Calculated properties

Q: What does hybrid DFT (HSE06) give for Cs3AsS4 (space group I-43m)?
A: The average electron effective mass is 0.56 m_e.

Q: What does DFT (LDA) give for GaAlAs2 (space group P-4m2) (+1.8% shear strain between [100] and [001])?
A: The computed minimum direct band gap is 1.062 eV.

Task: estimate the DFT (r2SCAN) result for stannite-type Cu2CdSiTe4 (-1.2% equibiaxial strain in (110)).
Answer: hole effective mass (harmonic mean over directions) 0.203 m_e, strain energy 2.683 meV per atom and direction-averaged in-plane stress σip (positive for tension) -1.451 GPa

Task: estimate the DFT (LDA) result for C4H10N12O8 (space group C2/c) (at a pressure of 3 GPa).
Answer: computed minimum direct band gap 3.173 eV

Q: What does DFT (PBEsol) give for Ta2Nb2C5 (space group Cm) (+2.4% biaxial strain in the (001) plane)?
A: The mean atomic volume is 12.2 Å^3/atom.

Q: What does B3LYP give for In5Ga3P4As4 (space group Cm) (+1% equibiaxial strain in (010))?
A: The computed electronic band gap is 1.13 eV.

Q: What does DFT (r2SCAN) give for Ca2HgO2Br2 (space group C2/m)?
A: The average electron effective mass is 0.53 m_e.

Task: estimate the HSE06+BSE result for C6H2Br4 (space group P2_1/c).
Answer: binding energy of the lowest zero-momentum exciton 1.340 eV and refractive index at 589 nm including excitonic effects 2.154

Q: What does r²SCAN+SOC give for L12 AgCu3 (space group Pm-3m)?
A: The mean atomic volume is 12.9 Å^3/atom.

Q: What does r²SCAN+rVV10 give for Zr4AlIn (space group Pm)?
A: The computed electronic band gap is 0.00 eV.

Q: What does hybrid DFT (HSE06) give for SrFeCr2O8 (space group P-3m1) (+2% [11-20] uniaxial strain, lateral dimensions fixed)?
A: The computed electronic band gap is 0.00 eV.

Task: estimate the OFR2 result for Mn2PdNi3 (space group P2/m).
Answer: net magnetic moment μ 1.60 μB per atom

Task: estimate the MS2 result for VSi (space group P213).
Answer: density of electronic states g(E) within roughly 0.2 eV on either side of the Fermi level 0.450 states/eV per atom

Task: estimate the DFT (r2SCAN) result for MoMg6 (space group Fm-3m).
Answer: density ρ 2.615 g/cm3, average nearest-neighbor distance ⟨dNN⟩ 3.005 Å, unit cell dimension a 8.501 Å and average distance from the Mo site to its 12 nearest neighbors 3.005 Å

Task: estimate the BLYP result for HfFe6Ge6 (space group P6/mmm) (-2.4% biaxial strain in the (10-10) plane, other dimensions held).
Answer: net magnetic moment μ 0.57 μB per atom

Q: What does r²SCAN+rVV10 give for Zr2C3 (space group Cmcm) (on the lattice of Zr2B3)?
A: The density of electronic states g(E) within roughly 0.2 eV on either side of the Fermi level is 0.257 states/eV per atom.